According to r2SCAN+rVV10 with HSE06 band edges, the Na2Te (110)/GaAs (110) heterointerface has a valence band discontinuity ΔE_v (positive if higher in Na2Te) of -1.11 eV and a conduction band discontinuity ΔE_c (positive if higher in Na2Te) of 0.304 eV.
According to r2SCAN+rVV10 with HSE06 band edges, the TmOI (001)/CaCd2P2 (0001) heterointerface (remark: 4f levels left out) has a valence band discontinuity ΔE_v (positive if higher in TmOI) of -2.51 eV and a conduction band discontinuity ΔE_c (positive if higher in TmOI) of -0.111 eV.
According to r2SCAN+rVV10 with HSE06 band edges, Fm-3m Li2S(110) on F-43m GaN(110) has a valence band discontinuity ΔE_v (positive if higher in Li2S) of -0.0574 eV and a conduction band discontinuity ΔE_c (positive if higher in Li2S) of 1.26 eV.
At the r2SCAN+rVV10 with HSE06 band edges level, the BaPdS2 (110)/monoclinic Ga2O3 (100) heterointerface shows a valence band discontinuity ΔE_v (positive if higher in BaPdS2) of 3.36 eV and a conduction band discontinuity ΔE_c (positive if higher in BaPdS2) of 0.393 eV.